VW2CrB6 (space group Amm2, orthorhombic) was studied in r²SCAN, where its density ρ equals 10.04 g/cm3, its energy of cohesion equals 6.59 eV atom⁻¹ and its density of states at the Fermi energy equals 0.37 per eV per atom.

BaCeO3 (barium cerate) (space group R-3, rhombohedral) was studied in r²SCAN, where its density ρ equals 5.84 g/cm3, its energy relative to competing phases equals 69 meV atom⁻¹ and its energy of cohesion equals 6.27 eV atom⁻¹. As measured, BaCeO3 (tetragonal) has a density of 6.363 g/cm³.